{"compound": "Ti2Ge2Te7", "space_group": "C2/m", "method": "PBEsol", "ΔEf [eV atom⁻¹]": -0.22}
{"compound": "Na2H4InO4I", "space_group": "P4/nmm", "method": "SCAN", "remark": "doubtful: it includes the strain energy of another functional's geometry", "ΔEf [eV atom⁻¹]": -1.40}
{"compound": "SrAuBi", "space_group": "P-6m2", "method": "MS-PBEl", "ΔEf [eV atom⁻¹]": -0.77}
{"compound": "zinc orthovanadate", "space_group": "C2/m", "method": "r2SCAN", "ΔEf [eV atom⁻¹]": -2.11}